At the HSE06 level, H1 Np1 O1 (R-3m, no. 166) shows a calculated band gap of 1.86 eV.
According to HSE06, Ga3 O6 Sc1 (R3, no. 146) has a calculated band gap of 5.18 eV.
According to HSE06, Ag11 Cd6 Hf1 Mo1 Se12 Sn5 Te12 (P1, no. 1) has a calculated band gap of 0.34 eV.
At the HSE06 level, ordered BeTe0.25Se0.75 (R3m, no. 160) shows a calculated band gap of 2.30 eV.
At the HSE06 level, chalcopyrite BeSiAs2 shows a calculated band gap of 1.66 eV.
According to HSE06, YAsO4 (yttrium orthoarsenate) (P4/nbm, no. 125) has a calculated band gap of 5.52 eV.
According to HSE06, Gd2Zr2O7 (gadolinium zirconate) (Fd-3m, no. 227) has a calculated band gap of 4.59 eV.
According to LAK, Mg15 P32 Si1 Sr32 (Cm, no. 8) has a calculated band gap of 0.87 eV.
According to HSE06, As8 Bi15 Mo1 S12 (P3m1, no. 156) has a calculated band gap of 0.66 eV.
According to HSE06, Hf1 S3 Sn1 (Pnma, no. 62) has a calculated band gap of 1.67 eV.
At the r2SCAN level, Mn2 Rh2 Sb1 (P4/nmm, no. 129) shows a calculated band gap of 0.00 eV.
At the HSE06 level, Ga5 In7 O18 (Cm, no. 8) shows a calculated band gap of 3.20 eV.
According to HSE06, Cl6 Ta1 Te2 (P-1, no. 2) has a calculated band gap of 1.26 eV.
At the r2SCAN level, Zr3Pt4As4 (P-43m) shows a calculated band gap of 0.54 eV.
At the HSE06 level, Ba3 O5 Ti1 (P4/ncc, no. 130) shows a calculated band gap of 4.35 eV.
According to HSE06, Cs2 F3 O3 Sr1 Ta1 (R3m, no. 160) has a calculated band gap of 6.56 eV.
According to HSE06, Mg6 N16 Ti9 (P2, no. 3) has a calculated band gap of 0.81 eV.
At the r2SCAN level, Sc2AlN (C2/c) shows a calculated band gap of 0.00 eV.
At the r2SCAN level, La3CBi (Cmmm) shows a calculated band gap of 0.00 eV.
At the HSEsol level, Hf3 Pt3 Sb4 (I-43d, no. 220) shows a calculated band gap of 1.18 eV.
According to HSE06 with spin-orbit coupling, Bi2 O5 (C2/c, no. 15) has a calculated band gap of 0.42 eV.
At the r2SCAN+rVV10 level, Cr3 O5 (Cmcm, no. 63) shows a calculated band gap of 0.00 eV.
According to r2SCAN, Cl4 Lu1 Na1 (Pbcn, no. 60) has a calculated band gap of 5.49 eV.
According to HSE06, Ag1 Mo1 O8 Te1 V1 (P2/c, no. 13) has a calculated band gap of 3.11 eV.